Simulation summary

Bi5Fe2O12 in C2/m by r2SCAN+U -> root-mean-square displacement of oxygen atoms along a at 298 K 0.093 Å, r.m.s. amplitude of vibration of oxygen parallel to the b axis at 298 K 0.093 Å, u_rms,∥c(O, 298 K) 0.101 Å
orthorhombic Cd2F2O3Se in Pnma, No. 62 by r²SCAN -> root-mean-square displacement of cadmium atoms along a at 298 K 0.099 Å, r.m.s. amplitude of vibration of cadmium parallel to the b axis at 298 K 0.099 Å, u_rms,∥c(Cd, 298 K) 0.102 Å, root-mean-square displacement of selenium atoms along a at 298 K 0.105 Å, r.m.s. amplitude of vibration of selenium parallel to the b axis at 298 K 0.083 Å, u_rms,∥c(Se, 298 K) 0.097 Å
LiScSiO4 in Pnma by r²SCAN -> root-mean-square displacement of lithium atoms along a at 298 K 0.144 Å, r.m.s. amplitude of vibration of lithium parallel to the b axis at 298 K 0.126 Å, u_rms,∥c(Li, 298 K) 0.121 Å, root-mean-square displacement of scandium atoms along a at 298 K 0.063 Å, r.m.s. amplitude of vibration of scandium parallel to the b axis at 298 K 0.064 Å, u_rms,∥c(Sc, 298 K) 0.067 Å
trippkeite As2CuO4 by r²SCAN -> u_rms,∥c(Cu, 298 K) 0.075 Å, root-mean-square displacement of copper perpendicular to the c axis at 298 K 0.132 Å, u_rms,∥c(As, 298 K) 0.104 Å, root-mean-square displacement of arsenic perpendicular to the c axis at 298 K 0.128 Å, u_rms,∥c(O, 298 K) 0.089 Å, root-mean-square displacement of oxygen perpendicular to the c axis at 298 K 0.157 Å
orthorhombic BaO5Sm2Zn in Pnma, No. 62 by r²SCAN -> root-mean-square displacement of barium atoms along a at 298 K 0.093 Å, r.m.s. amplitude of vibration of barium parallel to the b axis at 298 K 0.092 Å, u_rms,∥c(Ba, 298 K) 0.100 Å, root-mean-square displacement of samarium atoms along a at 298 K 0.062 Å, r.m.s. amplitude of vibration of samarium parallel to the b axis at 298 K 0.065 Å, u_rms,∥c(Sm, 298 K) 0.064 Å
tetragonal BeCu2Se4Si in I-42m, No. 121 by r²SCAN -> u_rms,∥c(Cu, 298 K) 0.112 Å, root-mean-square displacement of copper perpendicular to the c axis at 298 K 0.122 Å, u_rms,∥c(Be, 298 K) 0.105 Å, root-mean-square displacement of beryllium perpendicular to the c axis at 298 K 0.105 Å, u_rms,∥c(Si, 298 K) 0.085 Å, root-mean-square displacement of silicon perpendicular to the c axis at 298 K 0.085 Å
hexagonal K6MnSe4 in P6_3mc, No. 186 by r2SCAN+rVV10 -> u_rms,∥c(K, 298 K) 0.169 Å, root-mean-square displacement of potassium perpendicular to the c axis at 298 K 0.155 Å, u_rms,∥c(Mn, 298 K) 0.132 Å, root-mean-square displacement of manganese perpendicular to the c axis at 298 K 0.118 Å, u_rms,∥c(Se, 298 K) 0.142 Å, root-mean-square displacement of selenium perpendicular to the c axis at 298 K 0.131 Å
orthorhombic Cd3MgO4 in Pmmm, No. 47 by r²SCAN -> root-mean-square displacement of oxygen atoms along a at 298 K 0.086 Å, r.m.s. amplitude of vibration of oxygen parallel to the b axis at 298 K 0.105 Å, u_rms,∥c(O, 298 K) 0.084 Å
orthorhombic Al2As2Ga2O9 in Pbam, No. 55 by r²SCAN -> root-mean-square displacement of gallium atoms along a at 298 K 0.065 Å, r.m.s. amplitude of vibration of gallium parallel to the b axis at 298 K 0.067 Å, u_rms,∥c(Ga, 298 K) 0.065 Å, root-mean-square displacement of aluminum atoms along a at 298 K 0.067 Å, r.m.s. amplitude of vibration of aluminum parallel to the b axis at 298 K 0.066 Å, u_rms,∥c(Al, 298 K) 0.055 Å
Sr2Fe3O3Se2 in Pbam by r²SCAN -> root-mean-square displacement of strontium atoms along a at 298 K 0.096 Å, r.m.s. amplitude of vibration of strontium parallel to the b axis at 298 K 0.099 Å, u_rms,∥c(Sr, 298 K) 0.082 Å, root-mean-square displacement of iron atoms along a at 298 K 0.091 Å, r.m.s. amplitude of vibration of iron parallel to the b axis at 298 K 0.110 Å, u_rms,∥c(Fe, 298 K) 0.084 Å
tetragonal Br5Eu2Rb in I4/mcm, No. 140 by r2SCAN+rVV10 -> u_rms,∥c(Rb, 298 K) 0.144 Å, root-mean-square displacement of rubidium perpendicular to the c axis at 298 K 0.167 Å, u_rms,∥c(Eu, 298 K) 0.147 Å, root-mean-square displacement of europium perpendicular to the c axis at 298 K 0.112 Å, u_rms,∥c(Br, 298 K) 0.139 Å, root-mean-square displacement of bromine perpendicular to the c axis at 298 K 0.131 Å
orthorhombic InO6Y3 in Cmc2_1, No. 36 by r²SCAN -> root-mean-square displacement of yttrium atoms along a at 298 K 0.066 Å, r.m.s. amplitude of vibration of yttrium parallel to the b axis at 298 K 0.070 Å, u_rms,∥c(Y, 298 K) 0.065 Å, root-mean-square displacement of indium atoms along a at 298 K 0.091 Å, r.m.s. amplitude of vibration of indium parallel to the b axis at 298 K 0.088 Å, u_rms,∥c(In, 298 K) 0.060 Å
orthorhombic AuMgRbSe2 in Cmme, No. 67 by r2SCAN+rVV10 -> root-mean-square displacement of gold atoms along a at 298 K 0.188 Å, r.m.s. amplitude of vibration of gold parallel to the b axis at 298 K 0.145 Å, u_rms,∥c(Au, 298 K) 0.147 Å, root-mean-square displacement of selenium atoms along a at 298 K 0.153 Å, r.m.s. amplitude of vibration of selenium parallel to the b axis at 298 K 0.139 Å, u_rms,∥c(Se, 298 K) 0.144 Å
hexagonal Ga2Mn3SiTb3 in P-62m, No. 189 by r²SCAN -> u_rms,∥c(Tb, 298 K) 0.079 Å, root-mean-square displacement of terbium perpendicular to the c axis at 298 K 0.085 Å, u_rms,∥c(Mn, 298 K) 0.090 Å, root-mean-square displacement of manganese perpendicular to the c axis at 298 K 0.088 Å, u_rms,∥c(Ga, 298 K) 0.079 Å, root-mean-square displacement of gallium perpendicular to the c axis at 298 K 0.086 Å
trigonal Mo2Se3Te in P3m1, No. 156 by r2SCAN+rVV10 -> u_rms,∥c(Mo, 298 K) 0.068 Å, root-mean-square displacement of molybdenum perpendicular to the c axis at 298 K 0.070 Å, u_rms,∥c(Te, 298 K) 0.074 Å, root-mean-square displacement of tellurium perpendicular to the c axis at 298 K 0.075 Å, u_rms,∥c(Se, 298 K) 0.073 Å, root-mean-square displacement of selenium perpendicular to the c axis at 298 K 0.078 Å
Lu2O2(O2) in C2/m by r²SCAN -> root-mean-square displacement of lutetium atoms along a at 298 K 0.059 Å, r.m.s. amplitude of vibration of lutetium parallel to the b axis at 298 K 0.059 Å, u_rms,∥c(Lu, 298 K) 0.059 Å, root-mean-square displacement of oxygen atoms along a at 298 K 0.067 Å, r.m.s. amplitude of vibration of oxygen parallel to the b axis at 298 K 0.075 Å, u_rms,∥c(O, 298 K) 0.072 Å
monoclinic In2Li2S6Si in Cc, No. 9 by r²SCAN -> root-mean-square displacement of silicon atoms along a at 298 K 0.094 Å, r.m.s. amplitude of vibration of silicon parallel to the b axis at 298 K 0.105 Å, u_rms,∥c(Si, 298 K) 0.096 Å, root-mean-square displacement of sulfur atoms along a at 298 K 0.117 Å, r.m.s. amplitude of vibration of sulfur parallel to the b axis at 298 K 0.126 Å, u_rms,∥c(S, 298 K) 0.120 Å
Cu2GeS3 in Cmc21 by r²SCAN -> root-mean-square displacement of sulfur atoms along a at 298 K 0.090 Å, r.m.s. amplitude of vibration of sulfur parallel to the b axis at 298 K 0.090 Å, u_rms,∥c(S, 298 K) 0.091 Å
monoclinic GeKLaS4 in P2_1, No. 4 by r2SCAN+rVV10 -> root-mean-square displacement of germanium atoms along a at 298 K 0.100 Å, r.m.s. amplitude of vibration of germanium parallel to the b axis at 298 K 0.108 Å, u_rms,∥c(Ge, 298 K) 0.114 Å, root-mean-square displacement of sulfur atoms along a at 298 K 0.120 Å, r.m.s. amplitude of vibration of sulfur parallel to the b axis at 298 K 0.136 Å, u_rms,∥c(S, 298 K) 0.120 Å
trigonal BaCaLi2P2 in P-3m1, No. 164 by r²SCAN -> u_rms,∥c(P, 298 K) 0.115 Å, root-mean-square displacement of phosphorus perpendicular to the c axis at 298 K 0.088 Å
Na2Te2O7 in Imma by r²SCAN -> root-mean-square displacement of oxygen atoms along a at 298 K 0.086 Å, r.m.s. amplitude of vibration of oxygen parallel to the b axis at 298 K 0.098 Å, u_rms,∥c(O, 298 K) 0.089 Å
Ca2BiMnO6 in Cmc21 by r2SCAN+U -> root-mean-square displacement of calcium atoms along a at 298 K 0.093 Å, r.m.s. amplitude of vibration of calcium parallel to the b axis at 298 K 0.110 Å, u_rms,∥c(Ca, 298 K) 0.087 Å, root-mean-square displacement of bismuth atoms along a at 298 K 0.092 Å, r.m.s. amplitude of vibration of bismuth parallel to the b axis at 298 K 0.078 Å, u_rms,∥c(Bi, 298 K) 0.074 Å
monoclinic B2Li3O6Y in P2_1/c, No. 14 by r²SCAN -> root-mean-square displacement of lithium atoms along a at 298 K 0.108 Å, r.m.s. amplitude of vibration of lithium parallel to the b axis at 298 K 0.106 Å, u_rms,∥c(Li, 298 K) 0.110 Å, root-mean-square displacement of yttrium atoms along a at 298 K 0.068 Å, r.m.s. amplitude of vibration of yttrium parallel to the b axis at 298 K 0.078 Å, u_rms,∥c(Y, 298 K) 0.065 Å
tetragonal Bi2HoIO4 in P4/mmm, No. 123 by r²SCAN -> u_rms,∥c(I, 298 K) 0.131 Å, root-mean-square displacement of iodine perpendicular to the c axis at 298 K 0.106 Å